Simulation summary

DFT-r2SCAN run on SrPdAs (P63/mmc), Cd substituting for Pd, 1 in 8 finished: lattice constant a = 4.327 Å, lattice constant c = 8.904 Å, mean distance from the doped site to its 3 nearest neighbours = 2.572 Å, change in volume per atom = 1.371 %
DFT-r2SCAN run on TiNbFe₄ (P-3m1, no. 164) (remark: doubtful: it includes the strain energy of another functional's geometry) finished: formation energy = -0.02 eV per atom
DFT-HSE06 run on (110) copper molybdate surface (Cmcm, no. 63), film 9.6 angstroms in thickness finished: ionization energy = 6.06 eV
DFT-HSE06 run on YSc₂N₃ (Pmmn, no. 59), hafnium substituting for scandium (HfSc) (site 1 of 2), sublattice concentration 1/8 finished: theoretical widest gap near the Fermi level = 0.810 eV, theoretical gap between filled and empty levels = 0.000 eV
DFT-PBEsol run on Zr2Nb3Fe (R-3m), Ta substituting for Nb, 1 in 12 finished: density of states within about 0.4 eV of the Fermi level = 0.926 states/eV per atom
r2SCAN+SOC run on TaIrSi (Pnma, no. 62), vanadium substituting for tantalum, sublattice concentration 1/8 finished: density of states within about 0.4 eV of the Fermi level = 0.333 states/eV per atom
DFT-PBEsol run on Ag2In2S3Te (C2) finished: bulk modulus = 56 GPa
DFT-r2SCAN run on Ag6Al5 (Cm), neutral Al vacancy (next to 8 Ag and 4 Al), 33-atom cell, Al-rich finished: formation energy = 0.54 eV
WC run on (010) Rb₂PdO₂ surface (Cmc2₁, no. 36), film 16.8 angstroms in thickness finished: ionization energy = 1.33 eV
DFT-HSE06 run on Pb₂Sn₂MgCdSe₆ (C2, no. 5) finished: formation energy = -0.64 eV per atom
optB88-vdW run on RuAg6Pd2 (Immm) finished: density of states within about 0.4 eV of the Fermi level = 0.695 states/eV per atom, spin polarisation near the Fermi level = -42.14 %, largest spin moment on one atom = 1.405 μB
HISS run on CaTlTeI, Se substituting for I in a sheet, 1 in 9 finished: theoretical widest gap near the Fermi level = 2.031 eV, theoretical gap between filled and empty levels = 1.073 eV, net spin moment of the cell = 1 μB, largest spin moment on one atom = 0.626 μB
MACE-MPA-0 (machine-learned potential) run on MnPt₆Ni₅ (P2/m, no. 10) finished: bulk modulus = 211 GPa
DFT-r2SCAN run on GdFeSi (P4/nmm, no. 129), neutral iron self-interstitial (Feᵢ), 24-atom host supercell (remark: doubtful) finished: density of states within about 0.4 eV of the Fermi level = 0.739 states/eV per atom, spin polarisation near the Fermi level = -11.73 %, net spin moment of the cell = 77.23 μB, largest spin moment on one atom = 7.330 μB
DFT-PBEsol run on (100) Co₃Ni₈ surface (C2/m, no. 12), film 7.5 angstroms in thickness finished: surface energy = 2.85 J/m²
HISS run on (100) YFe₄As₂ surface (P4₂/mnm, no. 136), film 3.6 angstroms in thickness finished: density of states within about 0.2 eV of the Fermi level = 0.295 states/eV per atom, spin polarisation near the Fermi level = 52.81 %, largest spin moment on one atom = 3.054 μB
DFT-r2SCAN run on Ga4AlAs5 (Cm), (010) surface, 4.0 Å film finished: electron affinity = 3.59 eV
DFT-r2SCAN run on (11-20) Co₄NiCu surface (P3m1, no. 156), film 6.1 angstroms in thickness finished: surface energy = 2.39 J/m²
PET-MAD-S 1.6+D3(BJ) (machine-learned potential) run on Mo₅S₆Se₄ (Cm, no. 8) (remark: without LO-TO splitting) finished: highest zone-center phonon = 424 cm⁻¹
r2SCAN+D3(BJ)-ATM run on (10-10) Zr₃Au₃Cu₂ surface (P-62m, no. 189), film 17.8 angstroms in thickness finished: surface energy = 1.94 J/m²
DFT-HSE06 run on NaFeO2 (Pc), Cl substituting for O (site 2 of 2), 1 in 16 finished: substitution energy = 1.74 eV
HSE12s run on TaTi2O6 (P-31m), (11-20) surface, 7.4 Å film (remark: doubtful: this k-mesh is coarse for a metal) finished: work function = 3.95 eV
DFT-r2SCAN run on Mg₂WRh₃ (P4/mmm, no. 123), ruthenium substituting for rhodium (RuRh) (next to 8 Mg and 4 Rh), sublattice concentration 1/12 finished: density of states within about 0.4 eV of the Fermi level = 0.661 states/eV per atom
DFT-PBEsol run on (100) Ca₂Pd₆Sb surface (C2/m, no. 12), film 9.5 angstroms in thickness finished: work function = 3.90 eV